First-principles data

| compound | space group | system | theory | result |
|---|---|---|---|---|
| BaMg3 | Fm-3m | (110) surface, 5.5 Å film | r²SCAN | surface energy σ 0.44 J/m2 |
| hexagonal pentatitanium trisilicide | - | Ru atom occupying a Si lattice site, 1 out of 12 | r²SCAN | lattice parameter a 7.451 Å; c lattice constant 5.128 Å; mean dopant-site bond length (CN = 11) 2.693 Å; ΔV/V (per-atom volumes) 0.381 % |